* rhombohedral moly disulfide, In(Mo): HSE06 distance from the In atom to its nearest neighbour, S (charge -3) 2.53 Å, displacement of the In atom from the lattice site (charge -3) 0.02 Å